Computed values

crystal	functional	remark	result	experiment
lithium iodide (100) (Fm-3m)/ScAuSn (100) (F-43m) interface	r2SCAN+rVV10 with HSE06 band edges	-	valence band step from ScAuSn to LiI -2.97 eV; conduction band step from ScAuSn to LiI 1.84 eV	-
sodium bromide (100) (Fm-3m)/PrSF (001) (P4/nmm) interface	r2SCAN+rVV10 with HSE06 band edges	4f levels left out	valence band step from PrSF to NaBr -1.38 eV; conduction band step from PrSF to NaBr 1.89 eV	-
zirconia (100) (P4$_{2}$/nmc)/bismuth silicon oxide (110) (I23) interface	r2SCAN+rVV10 with HSE06 band edges	-	valence band step from Bi$_{12}$SiO$_{20}$ to ZrO$_{2}$ -0.824 eV; conduction band step from Bi$_{12}$SiO$_{20}$ to ZrO$_{2}$ 1.50 eV	-
P63mc GaN(10-10) on P-3m1 La2O2S(01-11)	r2SCAN+rVV10 with HSE06 band edges	-	valence band step from La$_{2}$O$_{2}$S to GaN -0.0733 eV; conduction band step from La$_{2}$O$_{2}$S to GaN -0.957 eV	-
cadmium selenide (100) (F-43m)/cuprous chromite (1-102) (R-3m) interface	r2SCAN+rVV10 with HSE06 band edges	-	valence band step from CuCrO$_{2}$ to CdSe 0.0662 eV; conduction band step from CuCrO$_{2}$ to CdSe -1.80 eV	-
potassium chloride (110) (Fm-3m)/silver thiophosphate (100) (Pmn2$_{1}$) interface	r2SCAN+rVV10 with HSE06 band edges	-	valence band step from Ag$_{3}$PS$_{4}$ to KCl -2.57 eV; conduction band step from Ag$_{3}$PS$_{4}$ to KCl 1.73 eV	-
sodium chloride (100) (Fm-3m)/aluminum arsenide (100) (F-43m) interface	r2SCAN+rVV10 with HSE06 band edges	-	valence band step from AlAs to NaCl -4.18 eV; conduction band step from AlAs to NaCl 0.523 eV	-
lead selenide (100) (Fm-3m)/lead sulfide (100) (Fm-3m) interface	r2SCAN+rVV10 with HSE06 band edges	-	valence band step from PbS to PbSe 0.00569 eV; conduction band step from PbS to PbSe -0.127 eV	-
potassium chloride (100) (Fm-3m)/potassium iodide (100) (Fm-3m) interface	r2SCAN+rVV10 with HSE06 band edges	-	valence band step from KI to KCl -1.77 eV; conduction band step from KI to KCl 0.110 eV	-
cesium fluoride (100) (Fm-3m)/LaOS (201) (Cmce) interface	r2SCAN+rVV10 with HSE06 band edges	-	valence band step from LaOS to CsF -3.30 eV; conduction band step from LaOS to CsF 1.54 eV	-
potassium fluoride (100) (Fm-3m)/calcium monophosphide (10-10) (P-62m) interface	r2SCAN+rVV10 with HSE06 band edges	-	valence band step from CaP to KF -7.27 eV; conduction band step from CaP to KF 0.101 eV	-
indium oxide (100) (Ia-3)/gadolinium titanate (100) (Fd-3m) interface	r2SCAN+rVV10 with HSE06 band edges	4f levels left out	valence band step from Gd$_{2}$Ti$_{2}$O$_{7}$ to In$_{2}$O$_{3}$ 0.174 eV; conduction band step from Gd$_{2}$Ti$_{2}$O$_{7}$ to In$_{2}$O$_{3}$ -1.71 eV	-
nickel oxide (100) (Fm-3m)/chromium nitride (100) (Fm-3m) interface	r2SCAN+rVV10 with HSE06 band edges	-	valence band step from CrN to NiO -1.59 eV; conduction band step from CrN to NiO 1.42 eV	-
R-3c Al2O3(01-12) on P4/mmm K2PtCl4(001)	r2SCAN+rVV10 with HSE06 band edges	-	valence band step from K$_{2}$PtCl$_{4}$ to Al$_{2}$O$_{3}$ -0.480 eV; conduction band step from K$_{2}$PtCl$_{4}$ to Al$_{2}$O$_{3}$ 4.65 eV	-
Fm-3m CaF2(111) on P63/mmc YSF(0001)	r2SCAN+rVV10 with HSE06 band edges	-	valence band step from YSF to CaF$_{2}$ -2.84 eV; conduction band step from YSF to CaF$_{2}$ 3.12 eV	-
gallium nitride (10-10) (P6$_{3}$mc)/scandium tantalate (010) (P2/c) interface	r2SCAN+rVV10 with HSE06 band edges	-	valence band step from ScTaO$_{4}$ to GaN 2.19 eV; conduction band step from ScTaO$_{4}$ to GaN -0.404 eV	-
P-3m1 MgBr2(0001) on Fm-3m Rb2Se(111)	r2SCAN+rVV10 with HSE06 band edges	-	valence band step from Rb$_{2}$Se to MgBr$_{2}$ -4.25 eV; conduction band step from Rb$_{2}$Se to MgBr$_{2}$ -1.42 eV	-
P-3m1 MgCl2(0001) on R-3m KDyS2(10-14)	r2SCAN+rVV10 with HSE06 band edges	4f levels left out	valence band step from KDyS$_{2}$ to MgCl$_{2}$ -3.79 eV; conduction band step from KDyS$_{2}$ to MgCl$_{2}$ 0.0552 eV	-
barium zirconate (100) (Pm-3m)/chromium nitride (100) (Fm-3m) interface	r2SCAN+rVV10 with HSE06 band edges	-	valence band step from CrN to BaZrO$_{3}$ -3.02 eV; conduction band step from CrN to BaZrO$_{3}$ 0.0413 eV	-
argon (111) (Fm-3m)/MgPdF$_{6}$ (0001) (R-3) interface	r2SCAN+rVV10 with HSE06 band edges	-	valence band step from MgPdF$_{6}$ to Ar 0.911 eV; conduction band step from MgPdF$_{6}$ to Ar 7.09 eV	-
yttrium scandate (001) (Pnma)/zinc selenide (110) (F-43m) interface	r2SCAN+rVV10 with HSE06 band edges	-	valence band step from ZnSe to YScO$_{3}$ -1.38 eV; conduction band step from ZnSe to YScO$_{3}$ 2.58 eV	-
strontium dialuminate (001) (C2/c)/zinc orthostannate (100) (Imma) [spinel (110)] interface	r2SCAN+rVV10 with HSE06 band edges	-	valence band step from Zn$_{2}$SnO$_{4}$ to SrAl$_{4}$O$_{7}$ -0.403 eV; conduction band step from Zn$_{2}$SnO$_{4}$ to SrAl$_{4}$O$_{7}$ 2.37 eV	-
calcium zirconate (010) (Pnma)/strontium orthotitanate (001) (I4/mmm) interface	r2SCAN+rVV10 with HSE06 band edges	-	valence band step from Sr$_{2}$TiO$_{4}$ to CaZrO$_{3}$ 0.243 eV; conduction band step from Sr$_{2}$TiO$_{4}$ to CaZrO$_{3}$ 2.34 eV	-
VFeSb (110) (F-43m)/indium antimonide (110) (F-43m) interface	r2SCAN+rVV10 with HSE06 band edges	-	valence band step from InSb to VFeSb -0.383 eV; conduction band step from InSb to VFeSb 0.973 eV	-
Fm-3m SrSe(100) on I4/mcm RbN3(001)	r2SCAN+rVV10 with HSE06 band edges	-	valence band step from RbN$_{3}$ to SrSe 2.38 eV; conduction band step from RbN$_{3}$ to SrSe -0.242 eV	-
strontium stannate (001) (Pnma)/cadmium sulfide (110) (F-43m) interface	r2SCAN+rVV10 with HSE06 band edges	-	valence band step from CdS to SrSnO$_{3}$ -1.34 eV; conduction band step from CdS to SrSnO$_{3}$ 0.127 eV	-
silicon (111) (Fd-3m)/ScAlN$_{2}$ (010) (Pmc2$_{1}$) [wurtzite (10-10)] interface	r2SCAN+rVV10 with HSE06 band edges	-	valence band step from ScAlN$_{2}$ to Si 2.13 eV; conduction band step from ScAlN$_{2}$ to Si -0.966 eV	-
aluminum arsenide (110) (F-43m)/copper aluminum diselenide (110) (I-42d) interface	r2SCAN+rVV10 with HSE06 band edges	-	valence band step from CuAlSe$_{2}$ to AlAs 0.262 eV; conduction band step from CuAlSe$_{2}$ to AlAs -0.0682 eV	-
lithium selenide (110) (Fm-3m)/bismuth oxyselenide (103) (I4/mmm) interface	r2SCAN+rVV10 with HSE06 band edges	-	valence band step from Bi$_{2}$O$_{2}$Se to Li$_{2}$Se -0.330 eV; conduction band step from Bi$_{2}$O$_{2}$Se to Li$_{2}$Se 2.40 eV	-
lead(II) oxide (100) (Pbcm)/tungsten disulfide (0001) (P6$_{3}$/mmc) interface	r2SCAN+rVV10 with HSE06 band edges	-	valence band step from WS$_{2}$ to PbO -0.220 eV; conduction band step from WS$_{2}$ to PbO 1.18 eV	-
R-3m NiCl2(0001) on P63/mmc MoSe2(0001)	r2SCAN+rVV10 with HSE06 band edges	-	valence band step from MoSe$_{2}$ to NiCl$_{2}$ -2.72 eV; conduction band step from MoSe$_{2}$ to NiCl$_{2}$ 0.113 eV	-
strontium titanate (100) (Pm-3m)/magnesium oxide (100) (Fm-3m) interface	r2SCAN+rVV10 with HSE06 band edges	-	valence band step from MgO to SrTiO$_{3}$ -0.425 eV; conduction band step from MgO to SrTiO$_{3}$ -3.78 eV	the interface of MgO with SrTiO3: valence band offset = 0 eV (in size)